trigonal Sc₂CF₂ (space group P3̄m1), 2D sheet, 4 monolayers; HSE12s; calculated bandgap 1.9 eV
monoclinic NaLi₃Mn₂Br₄Cl₄ (space group Pm); r2SCAN; shear sound speed (polycrystalline) 2.057 km s⁻¹; elastic-constant Debye temperature TD 239.6 K